Computed values

Q: What does SCAN give for Al2RuZr (space group F-43m)?
A: The atomic volume is 15.8 Å³ per atom.